| compound | case | theory | remark | calculated shift in band-gap energy when only the dopants' lattice strain is included [eV] |
|---|---|---|---|---|
| Cd-doped Ge (Fd-3m, 3.12 at.% substitutional Cd, 1.4×10²¹ cm⁻³) | periodic dopants in the neutral charge state, lattice vectors of the r2SCAN-relaxed undoped host | r²SCAN | not checked against measurements | -0.043 |
| GaAs (space group F-43m) doped with 3.4×10²⁰ cm⁻³ Tl occupying 1.56% of the Ga sublattice | periodic dopants in the neutral charge state, lattice vectors of the r2SCAN-relaxed undoped host | r²SCAN | not checked against measurements | -0.038 |